Simulation summary

* Co₈Mn (space group No. 139), (001)-oriented surface, 6.9 Å thick film: vdW-DF2 density of states within about 0.2 eV of the Fermi energy 1.230 states/eV per atom, maximum spin magnetic moment on a single atom 3.602 Bohr magnetons
* UAl3 (space group Pm-3m), (111) surface, 4.9 Å film: DFT-LDA (remark: not the ground state) density of states within about 0.2 eV of the Fermi energy 1.881 states/eV per atom, spin polarization near the Fermi level 45.68 %, maximum spin magnetic moment on a single atom 2.003 Bohr magnetons
* SnZnAu₂Sr (space group No. 119): r²SCAN density of states within about 0.2 eV of the Fermi energy 0.464 states/eV per atom
* AuSn5P4 (space group I4/mmm), (001) surface, 13.8 Å film: HSE density of states within about 0.2 eV of the Fermi energy 0.315 states/eV per atom
* LaBaTe₂ (space group No. 166), (112̄0)-oriented surface, 4.6 Å thick film: GGA-PBEsol density of states within about 0.2 eV of the Fermi energy 0.920 states/eV per atom
* AlIn₄N₃P₂ (space group No. 160): HSE density of states within about 0.2 eV of the Fermi energy 0.056 states/eV per atom
* Fe₃RuTa₂ (space group No. 194), (101̄0)-oriented surface, 12.4 Å thick film: r²SCAN density of states within about 0.2 eV of the Fermi energy 0.950 states/eV per atom, spin polarization near the Fermi level 4.67 %, maximum spin magnetic moment on a single atom 3.132 Bohr magnetons
* InCoTi₂ (space group No. 12), (100)-oriented surface, 18.5 Å thick film: HSEsol density of states within about 0.2 eV of the Fermi energy 0.510 states/eV per atom
* Au6AgSn8 (space group R-3), (10-11) surface, 13.1 Å film: r²SCAN (remark: doubtful) density of states within about 0.2 eV of the Fermi energy 0.358 states/eV per atom
* Y5Au4Al (space group P4/mmm), (101) surface, 3.5 Å film: r²SCAN density of states within about 0.2 eV of the Fermi energy 1.244 states/eV per atom
* Ge₃O₄, film with its surfaces parallel to the (010) planes, ca. 12 Å thick, outermost oxygen exchanged for selenium: HSE density of states within about 0.2 eV of the Fermi energy 0.047 states/eV per atom
* PdNi2Sn4 (space group C2/m), (001) surface, 5.1 Å film: r²SCAN (remark: doubtful) density of states within about 0.2 eV of the Fermi energy 0.594 states/eV per atom
* Y₂MgS₃ (space group No. 139), (001)-oriented surface, 8.2 Å thick film: HSE density of states within about 0.2 eV of the Fermi energy 0.458 states/eV per atom
* Ni₄YSb₂ (space group No. 136), (100)-oriented surface, 7.4 Å thick film: optB86b-vdW density of states within about 0.2 eV of the Fermi energy 1.265 states/eV per atom
* C54 TiGe2 (space group Fddd), (010) surface, 10.7 Å film: DFT-LDA density of states within about 0.2 eV of the Fermi energy 0.526 states/eV per atom
* Co₇Nb₂, film with its surfaces parallel to the (001) planes, ca. 12 Å thick, outermost cobalt exchanged for nickel: WC density of states within about 0.2 eV of the Fermi energy 1.192 states/eV per atom, spin polarization near the Fermi level -33.66 %, maximum spin magnetic moment on a single atom 0.960 Bohr magnetons
* Ag2Cu2In (space group R-3m), (10-11) surface, 10.0 Å film: DFT-LDA density of states within about 0.2 eV of the Fermi energy 0.291 states/eV per atom
* ZnCrZr₂ (space group No. 123): r²SCAN+SOC density of states within about 0.2 eV of the Fermi energy 1.065 states/eV per atom
* Au₂PdTi (space group No. 59): HSE density of states within about 0.2 eV of the Fermi energy 0.355 states/eV per atom
* WTa₂B₂ (space group No. 127), (100)-oriented surface, 9.1 Å thick film: AM05 density of states within about 0.2 eV of the Fermi energy 0.517 states/eV per atom
* ZnAu₅Sr (space group No. 119): GGA-PBEsol density of states within about 0.2 eV of the Fermi energy 0.400 states/eV per atom, Hill-averaged shear modulus G_H 30.23 GPa, Young's modulus (Voigt–Reuss–Hill average) 83.64 GPa, second-order elastic constant C11 153.6 GPa, second-order elastic constant C12 119.7 GPa, second-order elastic constant C13 78.72 GPa
* Cu₆TaTi₂ (space group No. 191): SG4 density of states within about 0.2 eV of the Fermi energy 0.511 states/eV per atom
* NiSrGe₂ (space group No. 65), (100)-oriented surface, 8.3 Å thick film: GGA-PBEsol density of states within about 0.2 eV of the Fermi energy 0.603 states/eV per atom
* NiCo₂Rh (space group No. 99), (110)-oriented surface, 5.4 Å thick film: GGA-PBEsol density of states within about 0.2 eV of the Fermi energy 1.679 states/eV per atom, spin polarization near the Fermi level -49.58 %, maximum spin magnetic moment on a single atom 1.920 Bohr magnetons
* Au₃Hf₂ (space group No. 129): r²SCAN density of states within about 0.2 eV of the Fermi energy 0.302 states/eV per atom
* Ti2ZnAl3 (space group P63/mmc), (10-10) surface, 4.4 Å film: r²SCAN density of states within about 0.2 eV of the Fermi energy 0.704 states/eV per atom
* Al₅Ni₃Pt₂ (space group No. 123), (101)-oriented surface, 5.8 Å thick film: r²SCAN+rVV10 (remark: doubtful) density of states within about 0.2 eV of the Fermi energy 0.517 states/eV per atom
* Au₄Nb (space group No. 87): OFR2 density of states within about 0.2 eV of the Fermi energy 0.891 states/eV per atom
* PdWP2 (space group P63/mmc), (10-10) surface, 11.8 Å film: GGA-PBEsol density of states within about 0.2 eV of the Fermi energy 0.421 states/eV per atom
* Ag₆Au₇ (space group No. 166), (101̄1)-oriented surface, 4.6 Å thick film: GGA-PBEsol (remark: doubtful: the k-mesh, or the interpolation on it, may be too coarse) density of states within about 0.2 eV of the Fermi energy 0.249 states/eV per atom
* NiPtFe₄, film with its surfaces parallel to the (110) planes, ~8 Å thick, indexed on the ordered crystal's axes, outermost Fe replaced by Cu: r²SCAN density of states within about 0.2 eV of the Fermi energy 0.678 states/eV per atom, spin polarization near the Fermi level -50.89 %, maximum spin magnetic moment on a single atom 3.105 Bohr magnetons
* AlZn₂CaSi (space group No. 44), (010)-oriented surface, 12.3 Å thick film: GGA-PBEsol (remark: doubtful) density of states within about 0.2 eV of the Fermi energy 0.329 states/eV per atom